Compound	Space group	System	Theory	Remark	Result
ZrPd2Au	I4/mmm	Ag substituting for Pd, 1 in 16	MACE-MPA-0 (machine-learned potential)	-	substitution energy E_sub 1.10 eV
Co2Pt5Ni5	C2/m, monoclinic	neutral interstitial nitrogen atom (N_i), 36-atom cell	PBEsol	-	average DOS within approximately ±0.4 eV of the Fermi level 1.318 states/eV per atom; spin polarization near the Fermi level -36.63 %; largest atomic spin magnetic moment 1.912 Bohr magnetons
BaPt4In6	P-6m2, hexagonal	lead incorporated on the indium sublattice (PbIn) (12-fold site), 1 in 18	r2SCAN	-	substitution energy E_sub 0.59 eV
ZnC2O4	P21/c, monoclinic	cadmium incorporated on the zinc sublattice (CdZn), 1 in 4	r2SCAN+D3(BJ)	-	computed largest eigenvalue gap in the neighborhood of the Fermi level 3.667 eV; computed HOMO-LUMO gap 3.667 eV
Sc5Co2Au	Fmmm	Li substituting for Au, 1 in 4	HSE06	-	average DOS within approximately ±0.4 eV of the Fermi level 0.709 states/eV per atom
BaTiO3	Pm, monoclinic	silicon incorporated on the oxygen sublattice (SiO) (next to 1 Ti), 1 in 18	PBEsol	-	substitution energy E_sub 9.57 eV
Hf5Ru6Sn(001)	Immm, orthorhombic	13.6 Å film	N12	-	computed electronic band gap 0.00 eV
Ti8C3N2	C2/m, monoclinic	-	PET-MAD-S 1.6 (machine-learned potential)	-	softest optical mode frequency at q = 0 (negative if unstable) 235.8 cm^-1
SrNiGe3	I4mm	-	PBEsol+DMFT	-	largest screened d-shell local moment in the paramagnetic phase 0.021 Bohr magnetons; largest equal-time local magnetic moment of any d shell 0.968 Bohr magnetons; quasi-particle mass in units of the bare band mass 1.073
BaCaZn	C2/m	(010) surface, 4.4 Å film	r2SCAN	-	workfunction 2.43 eV
CsPSSe2	Immm, orthorhombic	bismuth incorporated on the selenium sublattice (BiSe), 1 in 16	rev-vdW-DF2	-	net spin magnetic moment per cell 0.999 Bohr magnetons; largest atomic spin magnetic moment 0.352 Bohr magnetons
ordered CsRu2As1.5P0.5	Amm2, orthorhombic	-	SevenNet-0 (machine-learned potential)	-	polycrystalline transverse sound velocity 1.652 km s⁻¹; Debye temperature derived from elastic moduli 189.1 K
Hf2NbAl	Cmcm, orthorhombic	-	PET-OMAD-S (machine-learned potential)	without LO-TO splitting	highest Γ-point phonon frequency 292 cm^-1
NbPt6In	P4/mmm, tetragonal	titanium incorporated on the niobium sublattice (TiNb), 1 in 4	r2SCAN	-	a 3.988 Å; cell length c 7.973 Å; average nearest-neighbor distance at the 12-coordinate dopant site 2.773 Å; relative change in mean atomic volume -0.536 %
ordered SnS0.25Se1.75	-	chlorine incorporated on the selenium sublattice (ClSe) (site 7 of 7) in a sheet, 1 in 21	SCAN+rVV10	-	computed largest eigenvalue gap in the neighborhood of the Fermi level 1.035 eV; computed HOMO-LUMO gap 0.000 eV
Ir3Se2Te4(110)	C2/m, monoclinic	3.9 Å film	r2SCAN	-	average DOS within approximately ±0.2 eV of the Fermi level 0.642 states/eV per atom
NiBiF5	C2/c	Sn substituting for Bi, 1 in 4	r2SCAN+rVV10	not the ground state	net spin magnetic moment per cell 7 Bohr magnetons; largest atomic spin magnetic moment 1.738 Bohr magnetons
VNi5P	P4/mmm, tetragonal	-	LDA	-	V/N 10.8 Å³ per atom
SrAuSi	P-3m1, trigonal	barium incorporated on the strontium sublattice (BaSr), 1 in 18	HSE06	-	average DOS within approximately ±0.4 eV of the Fermi level 0.559 states/eV per atom
CdO	Fm-3m, cubic	-	PBEsol+D3(BJ)	doubtful: the average over energy may be far from the value at the Fermi level itself, and can even change the other way	average DOS within approximately ±0.4 eV of the Fermi level 0.283 states/eV per atom
CaCo5	P6/mmm	Ta substituting for Ca, 1 in 6	BEEF-vdW	-	average DOS within approximately ±0.4 eV of the Fermi level 1.338 states/eV per atom; spin polarization near the Fermi level -74.32 %; net spin magnetic moment per cell 44.83 Bohr magnetons; largest atomic spin magnetic moment 1.671 Bohr magnetons
VNi4Al	C2/m, monoclinic	-	HSE06	-	computed electronic band gap 0.00 eV
Sc2Se3(010)	P21/m, monoclinic	13.3 Å film	HISS	-	ionization energy 6.54 eV
gamma-Ag3SI	-	bromine incorporated on the iodine sublattice (BrI), 1 in 9	PBEsol	-	substitution energy E_sub -0.14 eV
SrCu3Ge2	C2/m, monoclinic	-	r2SCAN	-	formation energy per atom -0.28 eV per atom
Na2RuF6	P-31m, trigonal	-	HSE06	-	largest atomic spin magnetic moment 1.664 Bohr magnetons
RuRh3Co2	P3m1	-	MACE-MPA-0 (machine-learned potential)	-	compression modulus 252 GPa
L12 MnNi3	Pm-3m	Cd substituting for Mn, 1 in 8	r2SCAN	-	a 3.566 Å; average nearest-neighbor distance at the 12-coordinate dopant site 2.575 Å; relative change in mean atomic volume 1.527 %
TiAlTa2C4	P2/m, monoclinic	neutral tantalum-on-titanium antisite defect (TaTi), 32-atom cell, from the pure elements	r2SCAN	doubtful	defect formation enthalpy ΔHf 0.67 eV
Fe3As	P63/mmc, hexagonal	-	mBEEF	-	average DOS within approximately ±0.2 eV of the Fermi level 0.507 states/eV per atom; spin polarization near the Fermi level -10.50 %; largest atomic spin magnetic moment 2.550 Bohr magnetons
perovskite CdSnO3	-	-	HSE06	-	formation energy per atom -1.44 eV per atom
Hf2Ni4ZnIn	-	(10-10) slab, about 7 Å thick	PBEsol	-	average DOS within approximately ±0.2 eV of the Fermi level 0.594 states/eV per atom